First-principles data

KScH2As2O8 (C2/c), holes | r²SCAN with spin–orbit coupling (remark: The holes are so heavy that they may hop rather than move in bands, which the calculation assumes) | thermoelectric power (TEP) at 900 K with doping of 1e+18 per cubic centimetre: 878 uV/K | thermoelectric power (TEP) at 900 K with doping of 1e+19 per cubic centimetre: 680 uV/K | thermoelectric power (TEP) at 900 K with doping of 1e+20 per cubic centimetre: 482 uV/K | thermoelectric power (TEP) at 900 K with doping of 1e+21 per cubic centimetre: 284 uV/K
Cu2ZnSiS4 (Pc), holes | HSE06 with spin–orbit coupling | thermoelectric power (TEP) at 900 K with doping of 1e+18 per cubic centimetre: 756 uV/K | thermoelectric power (TEP) at 900 K with doping of 1e+19 per cubic centimetre: 558 uV/K | thermoelectric power (TEP) at 900 K with doping of 1e+20 per cubic centimetre: 361 uV/K | thermoelectric power (TEP) at 900 K with doping of 1e+21 per cubic centimetre: 176 uV/K